We ran r²SCAN on the point defect Au_Rh (next to 7 Mg, 6 Rh and 1 V) in Mg₃VRh₄ (R3̄m) (1 in 16) and found that its energy of substitution is 0.19 eV.